Computed values

When an O atom (bonded to 1 In and 2 Zn; 2.61 Å from the defect) at interstitial H (charge -1; as H on metal; nearest metals Zn at 1.6 Å, In at 2.2 Å, Zn at 2.4 Å, Zn at 3.1 Å and In at 3.3 Å) in amorphous oxide of In and Zn in the atomic ratio 1:2 is calculated with DFT-r2SCAN (remark: such values missed their lab check; a learned potential made the glass; usually not the lowest form at this charge), the electric quadrupole coupling constant C_Q of the O-17 nucleus is 3.87 MHz and the η_Q is 0.31.
When the reaction of Ti(CH₃O)Cl₃ with CH₃OH to form Ti(CH₃O)₂Cl₂ and HCl in the gas phase is calculated with ωB97X-D3(BJ), the length of the reacting Ti–Cl bond in the first reactant is 2.18 Å, the Mayer bond index for the Ti-Cl bond that reacts in the first reactant is 1.10, the first reactant's Hirshfeld charge on titanium is 0.48 e, the length of the hydrogen–oxygen bond that reacts in the second reactant is 0.96 Å and the H–O Mayer bond order in the second reactant (reacting bond) is 0.98.
When an ordered monolayer of the carboxylic acid C3H6O2 (R-COOH → RCOO* + H*, R = ethyl, H* on a surface anion) on bare wurtzite ZnO(10-10) (3.98 molecules per nm², 2 per cell) is calculated with BEEF-vdW on rev-vdW-DF2 geometries (remark: this kind of calculation missed its lab check; such changes were mostly too negative), the vacuum level shift ΔE_vac on coating, excluding band bending is -0.52 eV.
We ran ωB97M-V//ωB97X-D3(BJ) on the gas-phase dissociative ionization e⁻ + Ti(OMe)4(NHMe2) → Ti(OMe)3(NHMe2)⁺ + OCH3 + 2 e⁻ (remark: not checked against measurements) and found that its thermodynamic threshold energy at 0 K is 8.64 eV.
When randomly placed Zn atoms on Si sites in titanium disilicide (TiSi₂) (Fddd) (18% of Si sites, equivalent to 11.9 per 100 total lattice sites, no thermal vibrations, isotropic average) is calculated with PBEsol + Kubo-Greenwood, the residual resistivity ρ_0 is 63.2 micro-ohm cm and the residual resistivity per unit defect concentration is 5.3 μΩ cm per % of sites.
When an Co atom inserted into amorphous HfAl₂O₅ (total charge 0, sample mean over the set of cells) is calculated with DFT-r2SCAN (remark: a learned potential made the glass; charge or spin leaves the guest in some cells; an electronic state is unsure), the Bader charge on the cobalt (Co) atom at the migration transition state is 0.53 e, the total spin magnetic moment at the top of the migration barrier is 2 μ_B, the shortest interatomic distance to Co at the migration transition state is 1.96 Å and the transition-state strain energy of the glass matrix for migration is 1.42 eV.
When the surface reaction CH₃CH₂OH_ads → CH₃CHOH_ads + H_ads on Ru(0001) with 5.9 × 10¹⁴ cm⁻² of preadsorbed CH₃ (surface cell area 1.02 nm²) is calculated with harmonic transition-state theory on RPBE//rev-vdW-DF2 (remark: the reactant is unbound in this method, so this means little), the log10 of the forward rate coefficient in s⁻¹ at 200 °C is 0.9, the log10 of the forward rate coefficient in s⁻¹ at 300 °C is 2.8 and the log10 of the forward rate coefficient in s⁻¹ at 400 °C is 4.2.
When a gain peak (mostly the antisymmetric C-H stretch of CH3 bonded to C) in the infrared difference spectrum (after less before, reacting groups only, field normal to the surface, 20 cm-1 line width) of the step Hf(NEtMe)4 → Hf(NEtMe)3* + NEtMe* on clean p(2×2)-reconstructed Ge(100) surface with asymmetric dimers (cell area 1.3 nm²) is calculated with r2SCAN+rVV10 (remark: the product may have lower forms), the harmonic wavenumber is 3080 cm^-1.
When an Al-on-As antisite defect in zinc-blende aluminium arsenide (spin magnetic moments of 2 and 1 μB in charge states 0 and -1, respectively) is calculated with DFT-r2SCAN (remark: this method missed its lab check), the ε(0/-1) − E_v is 0.97 eV and the E_c − ε(0/-1) is 0.84 eV.
When a single Sn adatom on the bare W termination of WC(0001) is calculated with r2SCAN+rVV10, the adatom–W bond length (shortest) at the most stable site is 2.79 Å, the z_ad − z_top(clean) at the lowest-energy site is 2.32 Å, the Bader charge at the most stable site is 0.00 e and the adatom local spin magnetic moment, magnitude, by Hirshfeld analysis at the energetically most favorable site is 0.25 μ_B.
When a Ga atom (neighbours O at 1.80, 1.86 and 1.92 Å; H at 1.65 Å; nearest metal Zn at 3.06 Å; 1.65 Å from the defect) at an O vacancy holding one H (charge +1; as H on metal; the missing O was bonded to 2 Ga and 1 Zn; nearest metals Zn at 1.9 Å, Ga at 2.0 Å, Ga at 2.5 Å, Ga at 3.1 Å and Ga at 3.2 Å) in amorphous oxide of Ga and Zn in the atomic ratio 2:1 is calculated with LAK ΔSCF on r2SCAN geometries (remark: not checked against measurements; a learned potential made the glass; without the cell's charged background, about 0.2 eV higher per unit of positive charge), the ΔE_B(Ga 2p) with respect to the pristine-film Ga average is 0.40 eV.
When C on O's site next to N on O's site in alpha-Al2O3 (R-3c) (in its lowest form at each charge) is calculated with DFT-r2SCAN (remark: the spin is unsure; the supercell may bias an open shell's anisotropy; not checked against measurements), the strain derivative of the defect formation energy, dE_f/dε, for biaxial tension in the (001) plane, q = +1, E_F at the VBM is -152 meV/%, the minimum ∂E_form/∂ε over orientations, uniaxial tension along [100] with lateral relaxation, charge state +1, Fermi level at E_v is -80 meV/% and the maximum strain derivative of the defect formation energy over orientations, uniaxial tension along [100], charge state +1, Fermi level at the VBM is -22 meV/%.
When a Mg dopant on an Al site in rhombohedral perovskite lanthanum aluminium oxide (spin magnetic moments of 1 and 0 μB in charge states 0 and -1, respectively) is calculated with DFT-HSE06, the mass-weighted displacement ΔQ between charge states 0 and -1 is 2.58 amu^½ Å and the maximum ionic displacement between the 0 and -1 charge states is 0.17 Å.
We ran r2SCAN+rVV10//rev-vdW-DF2 on bond scission in WO₂Cl₂* giving WO₂Cl* + Cl* on Si-terminated tetragonal WSi₂(112) after adsorption of an additional 14.5 Si atoms nm⁻² (surface cell area 1.24 nm²) (remark: the same calculation in rev-vdW-DF2 missed its lab check on clean surfaces' barriers; the surface itself rearranges; the search may have missed a lower arrangement of the layer) and found that its transition-state energy relative to the adsorbed reactant is 0.14 eV.
We ran DFT-PBEsol on O diffusion along the Σ5 (210)[001] symmetric tilt grain boundary in bcc Nb (remark: the same calculation in r2SCAN missed its lab check) and found that its total activation energy for diffusion along [001] is 1.07 eV, its total activation energy for diffusion along [12̄0] is 1.58 eV, its activation energy in the easiest direction minus the bulk value is -0.01 eV and its segregation-corrected activation energy difference, Q_gb + E_seg − Q_bulk (easiest direction) is -0.49 eV.
We ran HSE06 at r2SCAN's lattice on a complex of a La dopant on a Zr site and a Si dopant on a Zr site in baddeleyite (zirconium(IV) oxide) (charge -1, C1 symmetry, local vibrational mode: the highest of 3, mainly a stretch of O-Si) (remark: its lab check passed, but had no case like this) and found that its harmonic wavenumber is 958 cm^-1.
When an O atom (bonded to 2 In and 2 Zn; to 3 In and 1 Zn without the defect; 2.64 Å from the defect) at interstitial H (charge +1; as a hydroxyl; nearest metals Ga at 2.4 Å, Zn at 2.5 Å, In at 2.9 Å, Zn at 3.0 Å and Ga at 3.3 Å) in melt-quenched amorphous InGaZnO₄ (quench rate 3 K/ps) is calculated with HSE06 on r2SCAN geometries (remark: such values missed their lab check; a learned potential made the glass), the electric quadrupole coupling constant C_Q of the O-17 nucleus is 3.34 MHz.
When a Ga atom (bonded to 5 O; 2.65 Å from the defect) at an O vacancy holding one H (charge -1; as H on metal; the missing O was bonded to 3 In; nearest metals In at 2.1 Å, In at 2.6 Å, In at 2.6 Å, Ga at 2.6 Å and Ga at 3.1 Å) in amorphous In-Ga-Zn oxide (In:Ga:Zn = 2:1:3) is calculated with DFT-r2SCAN (remark: not checked against measurements; a learned potential made the glass; the structure isn't a minimum in HSE06; it may ionize in a larger cell; metals trap two of the electrons, and in HSE06 such forms are almost never as stable as charge +1; without the cell's charged background, about 0.2 eV higher per unit of positive charge; with the core hole its sign may differ), the initial-state chemical shift of the Ga 1s binding energy from its mean in the defect-free film is -0.24 eV and the Ga 1s binding energy shift in the initial-state approximation, relative to the same atom without the defect is -0.04 eV.
When a bilayer of GaSe-type GaInSe2 (Se-In-Ga-Se from the bottom) on SnSe2 midway between AbC AccA and AbC BaaB stacking (site order bottom to top, uppercase = anion, coherently strained layers) is calculated with r2SCAN+rVV10 (remark: not checked against measurements), the energy relative to AbC AccA stacking is 19.27 meV per unit cell, the spacing of the atomic planes bounding the van der Waals gap is 3.298 Å and the electrostatic potential step Δφ across the slab (vacuum above minus below) is 303.0 mV.
We ran DFT-HSE06 on a complex of a Mo dopant on an In site and a N dopant on an O site in bixbyite diindium trioxide (charge +1, spin 1/2, on the In site with 6 O at a mean 2.19 Å, about C1 symmetry, nucleus: N with 1 Mo at 1.76 Å and 3 In at 2.25 to 2.46 Å, part of the defect, 1.76 Å from the atom with the most spin) and found that its isotropic part of the nitrogen-14 hyperfine tensor is -5.35 MHz, its axial part b of the ¹⁴N hyperfine interaction (A∥ = a_iso + 2b) is 2.02 MHz, its ¹⁴N quadrupole coupling constant e²qQ/h is -1.56 MHz, its quadrupolar asymmetry parameter η_Q is 0.26, its Voronoi atomic spin population ρ is -0.065 electrons and its atomic s spin population ρ_s (PAW sphere) is -0.003 electrons.
When the recoil ejection of N from the surface of initially bare TiN(100), then modified (N replaced by 3 Cl: 2.8 per nm²) (kick along the outward normal to the N atom, which has 4 N-Ti bonds to the surface and lies 2.65 Å below the highest atom, 0.71 nm² cell at 0 K) is calculated with RPBE on r2SCAN geometries (remark: not checked against measurements), the neutral N removal energy at frozen geometry is 7.72 eV.
When the reaction Si-O + HBr → Si-Br + H-O of one molecule with one Si-O bond in organosilica glass (SiCOH) with Si:CH3 = 3:1 (model composition Si₃₀C₁₀O₅₅H₃₀) (scission of a representative 1.61 Å bond, with 4 O around the attacked silicon and 2 Si subtending 138° at the leaving oxygen) is calculated with r2SCAN on r2SCAN+rVV10 geometries (remark: the same calculation in r2SCAN+rVV10 missed its lab check on reaction energies; the glass is a bond-switching model), the E(product) − E(empty glass) − E(free molecule) is 1.55 eV.
When an O atom (bonded to 3 In and 1 Ga; 3.12 Å from the defect) at interstitial H (charge +1; as a hydroxyl; nearest metals In at 2.5 Å, In at 2.7 Å, In at 2.9 Å, In at 3.0 Å and In at 3.1 Å) in amorphous oxide of In and Ga in the atomic ratio 3:1 is calculated with LAK on r2SCAN geometries (remark: such values missed their lab check; a learned potential made the glass), the electric quadrupole coupling constant C_Q of the O-17 nucleus is 1.64 MHz.
When a single Si vacancy in the near-interface region of SiO₂ on (111)-oriented Si (1.5 Å from interface 2 into the Si, bonded to 4 Si atoms) is calculated with DFT-HSE06 (remark: one site in one model), the net magnetic moment (spin only) in charge state 0 is 0.00 μ_B and the smallest Si-Si interatomic distance across the vacant site (charge state 0) is 2.34 Å.